First-principles data

reaction SiH2Cl2* → SiH2Cl* + Cl* on Si-terminated CoSi2(111) precovered with 2.7 Me-amd per nm², 1.49 nm² cell, Me-amd: N,N'-dimethylacetamidinate | rev-vdW-DF2 (remark: this method missed its lab check on clean surfaces' barriers; the layer has a lower arrangement that the search missed; the barrier may be too low, as DFT didn't follow the whole path; any barrier to entering the layer is left out) | apparent activation energy relative to the gas-phase reactant -0.57 eV
wurtzite GaN alloyed with Mg and Ta at 4.17% and 2.08% of the cation sites, respectively, stress-free, one quasi-random Ga45Mg2TaN48 cell, lowest unconstrained path found for polarization reversal in 48 formula units | HSE06 on r2SCAN+rVV10 geometries (remark: not checked against measurements) | transition-state energy for polarization switching, relative to the initial polar state 104.9 meV per formula unit
CH3CH(CH3)NCHCH(a) → CH3CH(CH3)N(a) + C2H2(a) at the Al-terminated Ni2Al3(10-11) surface | r2SCAN+rVV10//rev-vdW-DF2 (remark: not checked against measurements) | ΔE_rxn (species adsorbed separately) -0.64 eV
In-Ga-O in the amorphous phase (In:Ga at. ratio 1:2), O atom (bonded to 1 In and 2 Ga; 3.84 Å from the defect) (the lower in coupling of 2 such) at an O vacancy (charge +2; the missing O was bonded to 1 In and 2 Ga; nearest metals Ga at 2.0 Å, Ga at 2.1 Å, In at 2.2 Å, Ga at 3.3 Å and Ga at 3.5 Å) | r²SCAN (remark: such values missed their lab check; a learned potential made the glass; the sign means little, as η is near 1) | C_Q(¹⁷O) 2.51 MHz | EFG tensor asymmetry 0.97
monoclinic ZrO2, substitutional Ga on the Zr site paired with substitutional Ga on the Zr site, in its lowest form at each charge | HSE (remark: its two charges lie on unlike sites or axes; not checked against measurements) | E(0/2−) - E_VBM 1.59 eV | pressure coefficient of the (0/-2) transition level relative to the valence band maximum -3 meV/GPa | pressure coefficient of the energy separation from the (0/-2) level up to the CBM -1 meV/GPa
gaseous As(OEt), name: ethoxoarsenic | G0W0@ωB97X-D3(BJ)//ωB97X-D3(BJ) (remark: not checked against measurements) | vertical ionization energy from occupied level 1 (counted from the HOMO, degenerate levels as one) 8.3 eV | vertical ionization energy from occupied level 2 (counted from the HOMO, degenerate levels as one) 8.8 eV | vertical ionization energy from occupied level 3 (counted from the HOMO, degenerate levels as one) 11.0 eV | vertical ionization energy from occupied level 4 (counted from the HOMO, degenerate levels as one) 11.3 eV | vertical ionization energy from occupied level 5 (counted from the HOMO, degenerate levels as one) 11.7 eV | vertical ionization energy from occupied level 6 (counted from the HOMO, degenerate levels as one) 11.7 eV
interstitial H near the interface of amorphous HfO2 on amorphous In2O3, 0.9 Å into the amorphous In2O3 from interface 1, bonded to 1 O at charge +1, bonded to 2 In at charge -1 | HSE (remark: one site in one model; shallow levels aren't counted) | lowest-formation-energy charge state across the whole amorphous In2O3 band gap 1 e
alpha-cristobalite SiO2 (101) surface carrying 4.9 × 10¹⁴ single silanols/cm², gain peak (mostly the antisymmetric Si-O stretch of O bonded to two Si) in the infrared difference spectrum (after less before, reacting groups only, field normal to the surface, 20 cm-1 line width) of the step O-H* + SiH3(NiPr2) → O-SiH3* + HNiPr2, 1.6 nm² cell | r2SCAN+rVV10 (remark: such values missed their lab check in r2SCAN+rVV10; the product may have lower forms) | harmonic wavenumber 1154 cm-1
product complex of the gas-phase ligand exchange AlH(CH3)2 + Al(N(CH3)2)3 → Al(N(CH3)2)(CH3)2 + AlH(N(CH3)2)2, singlet | PW6B95-D3(BJ)//ωB97X-D3(BJ) (remark: not checked against measurements) | relative enthalpy ΔH at 298 K (isolated reactants taken as zero) -242.7 kJ mol⁻¹
bare wurtzite ZnO(10-10), ordered monolayer of the thiol C12H23F3S (R-SH → RS* + H*, R = 12,12,12-trifluorododecyl, H* on a surface anion), 2.39 molecules per nm², 2 per cell | r2SCAN+rVV10 on rev-vdW-DF2 geometries (remark: not checked against measurements) | ΔE_rxn per molecule (vs uncoated surface + gas, negative if favourable) -2.95 eV
gaseous MoCl4(OMe), name: tetrachloro(methoxo)molybdenum | ωB97M-V//ωB97X-D3(BJ) (remark: not checked against measurements) | adiabatic IE 8.83 eV
gaseous EtCp, name: ethylcyclopentadienyl radical | binary-encounter-Bethe (BEB) theory on G0W0 levels//ωB97X-D3(BJ) (remark: this method missed its lab check) | maximum total electron-impact ionization cross section 18.0 Å²
nitrided SiO2 layer on the basal faces of 4H-SiC, C atom (bonded to 4 Si at 1.81 to 1.87 Å; 2.8 Å from the defect's centre; 1.5 Å into the 4H-SiC from the interface at the Si face (0001) of 4H-SiC) at interstitial H (charge -1; 0.7 Å into the amorphous SiO2 from the interface at the Si face (0001) of 4H-SiC) in a stack | HSE06 ΔSCF (remark: atoms' shifts narrowly missed their lab check; one small model of the interface) | EB(C 1s, with defect) − EB(C 1s, same atom without defect) 0.33 eV
the aqueous cleavage of the B-O bond of B(OH)2-OSi(OH)3 (a cluster model of borosilicate glass) by HF2⁻ with NH4⁺, 3 further explicit waters, etchant at 1 mol/L, its parts already together, associative path | ωB97M-V/SMD//B3LYP-D4 (remark: this method missed its lab check) | Gibbs free energy of the first intermediate (adduct) relative to the separated reactants at 25 °C 9.5 kJ mol⁻¹
the gas-phase protolysis Pt(CH3)CpF2 + HF → PtCpF3 + CH4 | ωB97M-V//ωB97X-D3(BJ) (remark: this method missed its lab check on activation energies) | activation enthalpy at 298 K relative to the separated reactants on the singlet surface 212.9 kJ mol⁻¹
near-interface O vacancy in SiO2/Si(001), 5.9 Å into the amorphous SiO2 from interface 1, total charge 0, reaction: Si-Si + a free H atom → Si• + H-Si, or a bridge of H | HISS (remark: one path at one site in one model; an end point may not be fully relaxed; may include a change elsewhere in the stack; the path dips below its start; not checked against measurements) | ΔE = E_final − E_initial -0.82 eV